Computed values

| Compound | Space group | System | Theory | Remark | Electron work function [eV] |
|---|---|---|---|---|---|
| NiIr3 | #123 | (110) surface, 3.8 Å film | vdW-DF-cx | - | 5.41 |
| In3Se | #166 | (11-20) surface, 7.8 Å film | r2SCAN | - | 3.95 |
| Au3Sb2 | #55 | (010) surface, 16.8 Å film | PBEsol | - | 4.59 |
| TiPt2Cu | I4/mmm | (100) surface, 3.9 Å film | PBEsol | - | 5.12 |
| In3Zr | - | (100) slab, about 11 Å thick | PBEsol | - | 4.23 |
| SrGa6 | P4/nbm | (101) surface, 4.8 Å film | r2SCAN | doubtful: the cells may differ in a second way, such as a distortion that only some of them made, so their differences needn't come from the stated change | 3.30 |
| Ti3TaIn2 | P4/mmm | (110) surface, 4.6 Å film | PBEsol | - | 4.29 |
| Zn3CaGe2 | #12 | (100) surface, 14.4 Å film | HSE12s | - | 4.23 |
| Ba6PN2 | C2/m | (010) surface, 8.2 Å film | TM | - | 2.19 |
| Ni3Fr2Te4 | #69 | (110) surface, 8.6 Å film | PBEsol | - | 3.48 |
| AgSr5O6 | #12 | (010) surface, 10.5 Å film | PBEsol | - | 2.50 |
| MnCoPt2Ni2 | P2/m | (110) surface, 13.7 Å film | r²SCAN+rVV10 | - | 4.71 |